Calculated properties

formula	space group	case	method	remark	result
amorphous indium gallium zinc oxide with an atomic ratio of In:Ga:Zn = 1:3:6	-	O atom (bonded to 1 Ga and 3 Zn; 2.47 Å from the defect) at an O vacancy with one H 4.2 Å away (charge -1; as H on metal; the missing O was bonded to 1 Ga and 3 Zn; the metals nearest to the vacant site are Zn at 1.4 Å, Zn at 1.4 Å, Zn at 1.6 Å, Zn at 3.4 Å and Zn at 3.4 Å)	r²SCAN	not checked against measurements; a learned potential made the glass; metals trap two of the electrons, and in HSE06 such forms are almost never as stable as charge +1; without the cell's charged background, about 0.2 eV higher per unit of positive charge; with the core hole its sign may differ	initial-state O 1s binding-energy shift (relative to its element's mean in the defect-free film) -0.21 eV; initial-state O 1s binding-energy shift (relative to the same atom without the defect) -0.35 eV
a-InGaO (In:Ga = 1:2)	-	Ga atom (bonded to 4 O; to 5 O without the defect; 3.63 Å from the defect) at interstitial H (charge +1; as a hydroxyl; nearest metals Ga at 2.2 Å, Ga at 2.4 Å, Ga at 2.5 Å, In at 2.9 Å and Ga at 3.3 Å)	HSE06 on r2SCAN geometries	such values missed their lab check; a learned potential made the glass	quadrupole coupling C_Q of ⁷¹Ga 25.8 MHz
monoclinic ZrO2	P21/c	Hf on Zr's site next to interstitial O, charge +1, spin 1/2, about C1 symmetry, nucleus: Zr with 8 O at 2.10 to 2.30 Å, 2.19 Å from the atom with the most spin	DD-PBE0 on HSE06 geometries	this charge is never the stable one	net spin on the atom (in its Voronoi cell) -0.013 electrons
aqueous species TaO(HPO4)(OH)3(H2O)²⁻	-	distorted octahedral, singlet, ligand bound by 1 phosphoryl O, protonated at phosphoryl O; ligand, in any protonation state: phosphate	ωB97M-V/SMD//B3LYP-D4 with no outer waters	-	intrinsic atomic orbital charge on Ta 1.88 e; intrinsic atomic orbital charge on the HPO4 ligand -1.59 e; mean intrinsic atomic orbital charge per hydroxide ligand -0.49 e; intrinsic atomic orbital charge on the oxo ligand -0.84 e; intrinsic atomic orbital charge on the water ligand 0.02 e; intrinsic atomic orbital charge on the most positive H 0.413 e
4H-carborundum	-	Be at the Si position adjacent to Sc at the Si position (Be_Si–Sc_Si), 4H polytype, charge -1, C1 symmetry, atom: the defect's Be, with 4 C as neighbours	r²SCAN	the structure may be metastable in r2SCAN; the structure changed as it relaxed	on-site force constant (stiffest axis, with all other atoms held) 14.0 eV/Å²; on-site force constant (middle axis, with all other atoms held) 12.7 eV/Å²; on-site force constant (softest axis, with all other atoms held) 7.34 eV/Å²
pristine (100) facet of Cu	-	ordered monolayer of the phosphonic acid C6H6F9O3P (R-PO(OH)2 → RPO3H* + ½ H2, R = 1H,1H,2H,2H-perfluorohexyl), coverage 3.16 molecules nm⁻², 1 per surface cell	optB88-vdW on rev-vdW-DF2 geometries	not checked against measurements	reaction energy per molecule (from the uncoated surface and the gas, negative if favourable) -2.24 eV
addition channel of the gas-phase VOCl3 + BCl3 reaction leading to V(BCl2O)Cl4	-	-	PBE0-D3(BJ)//ωB97X-D3(BJ)	not checked against measurements	reaction enthalpy at 298 K 32.1 kJ/mol
amorphous indium gallium zinc oxide with an atomic ratio of In:Ga:Zn = 1:2:1	-	Zn atom (bonded to 4 O at 1.91 to 2.10 Å), defect-free, melt-quenched sample 6	r2SCAN with semicore states	such values missed their lab check; a learned potential made the glass	quadrupole coupling C_Q of ⁶⁷Zn 23.9 MHz
clean AlN(10-10) slab	-	reaction NH2N(CH3)2(g) → NH2* + N(CH3)2* (dissociative adsorption; NH2 goes to the N atom and N(CH3)2 to the Al atom) at two top atoms that face each other across a trough (bare Al and bare N), periodic cell with a 1.23 nm² cross section	r2SCAN+rVV10	its k-points omit Γ, so the gap may be too wide	highest occupied level of the slab (before the step, relative to vacuum) -5.84 eV; lowest unoccupied level of the slab (before the step, relative to vacuum) -2.42 eV
m-hafnium dioxide	-	Mg at the Hf position adjacent to Ti at the Hf position (Mg_Hf–Ti_Hf), total spin moment of 0 μB in the -2 charge state and 1 μB in the -3 charge state	HISS	the pair isn't bound at some charges; the host also self-traps holes; such values missed their lab check	vertical emission energy if radiative (hole capture at charge -3) 3.41 eV; vertical photoionization energy (hole release from charge -2) 5.78 eV
stibnite antimony(III) sulfide	#62	F at the S position (F_S), Wyckoff position 4c, coordinated by 3 Sb at an average distance of 2.75 Å	r2SCAN+rVV10 with HSE06 band edges	a further charge may be stable; this method missed its lab check	highest stable charge 1 e; lowest stable charge -1 e
Au/Ir(111) (single adatom, 3% biaxial tensile strain)	-	-	RPBE	the same calculation in r2SCAN+rVV10 missed its lab check on metal adatoms	adsorption energy from the free atom (negative if bound) -2.559 eV
reaction ZrCp2* → Zr(cyclo[CCHCHCHCH])(Cp)* + H* on Al-terminated D023-ZrAl3(110)	-	-	harmonic transition-state theory on r2SCAN+rVV10//rev-vdW-DF2	the same calculation in rev-vdW-DF2 missed its lab check on barriers	log10 of the forward rate constant in s⁻¹ (200 °C) 3.5; log10 of the forward rate constant in s⁻¹ (300 °C) 5.1; log10 of the forward rate constant in s⁻¹ (400 °C) 6.1
beta-gallia	#12	Ge at the Ga position adjacent to Mg at the Ga position (Ge_Ga–Mg_Ga), charge +1, spin 1/2, on the Ga site with 4 O at a mean 1.84 Å and the Ga site with 6 O at a mean 2.00 Å, about C1 symmetry, nucleus: Ga with 4 O at 1.82 to 1.91 Å, 3.27 Å from the atom with the most spin	PBEsol on HSE06 geometries	the isotropic part lacks core polarization	isotropic ⁶⁹Ga hyperfine coupling a -35.6 MHz; axial ⁶⁹Ga hyperfine coupling b (A∥ = a + 2b) 1.02 MHz
NbOI2-type TiOI2 monolayer, uncharged 180° domain wall	-	started between two chains, two walls per 4 cells	LDA	not checked against measurements; the wall may be at a saddle, and functionals differ widely	wall width (from the steepest gradient between rows) 4.1 Å; peak polar displacement between the walls as a share of the uniform layer's 0.98
amorphous In-Ga-Zn oxide (In:Ga:Zn = 2:1:2)	-	O atom (bonded to 1 In, 2 Ga and 1 Zn; 2.97 Å from the defect) at an O vacancy holding two H (charge 0; as two H on metals; the missing O was bonded to 1 In, 1 Ga and 1 Zn; nearest metals Ga at 1.7 Å, Zn at 2.1 Å, In at 2.2 Å, Zn at 3.4 Å and Ga at 3.5 Å)	LAK on r2SCAN geometries	such values missed their lab check; a learned potential made the glass	quadrupole coupling C_Q of ¹⁷O -2.31 MHz
a-GaZnO (Ga:Zn = 1:2)	-	Ga atom (neighbours O at 1.83, 1.85, 1.86 and 2.01 Å; nearest metal Zn at 3.15 Å; 3.86 Å from the defect) at an O vacancy (charge +2; the missing O was bonded to 1 Ga and 2 Zn; nearest metals Ga at 1.9 Å, Zn at 2.6 Å, Zn at 3.0 Å, Ga at 3.0 Å and Zn at 3.6 Å)	r2SCAN ΔSCF	not checked against measurements; a learned potential made the glass; without the cell's charged background, about 0.2 eV higher per unit of positive charge	core-level Ga 2p binding-energy shift (relative to its element's mean in the defect-free film) -0.33 eV
gaseous MoCpF2	-	name: (cyclopentadienyl)difluoromolybdenum	binary-encounter-Bethe (BEB) theory on Hartree-Fock orbitals with an ωB97M-V threshold	not checked against measurements; a ground state's spin is unsure	electron-impact ionization rate coefficient (Maxwellian electrons, kT = 2 eV) 3.5e-16 m³/s; electron-impact ionization rate coefficient (Maxwellian electrons, kT = 3 eV) 2.6e-15 m³/s; electron-impact ionization rate coefficient (Maxwellian electrons, kT = 5 eV) 1.7e-14 m³/s
oxygen vacancy with 2 neighboring O replaced by 2 N near the interface between amorphous SiO2 and amorphous InGaZnO4 (model 2)	-	0.5 Å into the a-InGaZnO4 from interface 2	HSE06	one site in one model; involves a charge at which two N have bonded as N2 or its anion; the defect moves or rebonds away from this site; this method missed its lab check	isotropic N-14 hyperfine coupling of the atom with the most spin (charge state +5) 15.2 MHz
rhodium monosilicide	#62	Ti at the Rh position (Ti_Rh), chemical potentials bounded by the elemental phases or spontaneous vacancy formation, competing compounds not considered	PBEsol on r2SCAN geometries	not checked against measurements	solution energy (Rh-rich, Ti from bulk Ti) 1.09 eV; solution energy (Si-rich, Ti from bulk Ti) -0.68 eV
Mn impurity at the fcc Rh Σ9 (114)[1-10] symmetric tilt GB	-	on Rh sites, solute coverage 0.82 atoms/nm²	LDA + Landauer transport	the same calculation in r2SCAN missed its lab check on pure metals' clean boundaries; what a magnetic solute adds depends strongly on the functional; may not be converged	specific resistance of one spin channel alone (spin up) 0.896 fΩ m²; specific resistance of one spin channel alone (spin down) 0.919 fΩ m²
clean (100)-oriented TiN surface	-	Ti atom (in C9H21O3Ti; bonded to 3 O, and to N of the surface) of the adsorbed product of the step Ti(OiPr)4 → Ti(OiPr)3* + OiPr*, at a coverage of 0.86/nm²	r2SCAN ΔSCF on r2SCAN+rVV10 geometries	its lab check passed, but had no case like this; not fully relaxed in its magnetic state; its calibration, in a metal, may not carry over; the product may have lower forms; less sure for a transition metal in a compound	core-level Ti 2p3/2 binding energy (from the Fermi level, calibrated to one measured line) 454.71 eV
a-GaZnO (Ga:Zn = 1:1)	-	O atom (bonded to 3 Ga and 1 Zn; to 3 Ga without the defect; 3.84 Å from the defect) at an O vacancy (charge +2; the missing O was bonded to 2 Ga and 1 Zn; nearest metals Ga at 2.0 Å, Ga at 2.1 Å, Zn at 2.1 Å, Ga at 2.2 Å and Ga at 3.2 Å)	HSE06 on r2SCAN geometries	such values missed their lab check; a learned potential made the glass; includes a lasting rearrangement of the glass	quadrupole coupling C_Q of ¹⁷O 3.92 MHz
beta-Si3N4	P63/m	As on Si's site, charge -3, As relaxed off the site, like an interstitial beside a vacancy	r2SCAN + T-matrix	not checked against measurements; the defect's scattering is probably a little low; a charged defect's resonance can depend on the cell's size; this method makes the pure crystal's conductivity far too high	lowest resonant phonon-scattering frequency (sharp or broad, from the scattering phase shifts) 3.1 THz